Computed values

With AFQMC, we obtain for rhombohedral RbIBrCl in R3m, rhombohedral an atomisation energy per atom of 2.377 eV atom⁻¹. With AFQMC, we obtain for tetragonal Sr2HFCl2 in P-4m2, tetragonal an atomisation energy per atom of 4.269 eV atom⁻¹. With AFQMC, we obtain for orthorhombic ordered In0.5Al0.5BAs2 in Pmm2, orthorhombic an atomisation energy per atom of 3.778 eV atom⁻¹. Measurements on Br (orthorhombic, Cmce) find a cohesive energy of 1.22 eV per atom. Calculations on monoclinic bromine in P2_1/c, monoclinic with AFQMC yield an atomisation energy per atom of 1.356 eV atom⁻¹. Calculations on monoclinic ordered LiAlS1.5Se0.5 in C2, monoclinic with AFQMC yield an atomisation energy per atom of 4.231 eV atom⁻¹. Calculations on rhombohedral sodium bifluoride in R-3m, rhombohedral with AFQMC yield an atomisation energy per atom of 3.732 eV atom⁻¹. With AFQMC, we obtain for trigonal TeAsI in P3m1, trigonal an atomisation energy per atom of 2.353 eV atom⁻¹. Calculations on orthorhombic InAl2P2Sb in Imm2, orthorhombic with AFQMC yield an atomisation energy per atom of 3.722 eV atom⁻¹. When AlSb (F-43m) is measured, the cohesive energy is 165 kcal/mol (zincblende). Calculations on zinc-blende aluminum antimonide with AFQMC yield an atomisation energy per atom of 3.482 eV atom⁻¹. Calculations on orthorhombic B4NP2As in Pmm2, orthorhombic with AFQMC yield an atomisation energy per atom of 5.072 eV atom⁻¹. Calculations on RbTlSe in R3m with AFQMC yield an atomisation energy per atom of 2.736 eV atom⁻¹. In experiments on RbH (Fm-3m), the cohesive energy is 1.82 eV per atom. Calculations on hexagonal rubidium hydride in P6_3/mmc, hexagonal with AFQMC yield an atomisation energy per atom of 1.803 eV atom⁻¹. With AFQMC, we obtain for trigonal ordered LiBa0.5Ca0.5As in P-3m1, trigonal an atomisation energy per atom of 3.292 eV atom⁻¹. Calculations on BeCdSe2 in P-4m2 with AFQMC yield an atomisation energy per atom of 3.249 eV atom⁻¹. With AFQMC, we obtain for trigonal MgCu2Se2 in P-3m1, trigonal an atomisation energy per atom of 3.408 eV atom⁻¹. Calculations on cubic Be4S3O in P-43m, cubic with AFQMC yield an atomisation energy per atom of 4.775 eV atom⁻¹.